Calculated properties

When Ge substituting for Si in tetragonal SiO$_2$ (I$\bar{4}$) (1/12 substitution) is calculated with DFT (PBE), the substitution energy is 3.72 eV.

We ran DFT-LDA on MoNbS4 (P-6m2) and found that its near-Fermi-level density of states (DOS, window half-width ≈ 0.4 eV) is 0.365 states/eV per atom.

When a (0 1 0)-oriented surface of monoclinic Nb$_2$AsP (Pc) (19.1 Å slab) is calculated with DFT (PBEsol), the surface energy per unit area is 2.18 J/m^2.

When a sheet of InSe (R3m) (1 layer) is calculated with DFT-LDA, the valence band maximum below the vacuum level is 6.23 eV.

When the (010) surface of ZrTiSi4 (Amm2) (7.2 Å film) is calculated with DFT (PBEsol), the work function is 4.42 eV.

We ran DFT (PBE) on a (0 0 1)-oriented surface of tetragonal ScAg$_2$ (I4/mmm) (4.5 Å slab) and found that its work function is 4.18 eV.

We ran PET-MAD-S 1.6 (machine-learned potential) on the (311) surface of AuGe2 (Fm-3m) (3.7 Å film) and found that its surface energy per unit area is 0.73 J/m^2.

When Pd substituting for Co in CoNiGe2Si2 (R3m) (1 in 4) is calculated with SevenNet-0 (machine-learned potential), the substitution energy is 0.43 eV.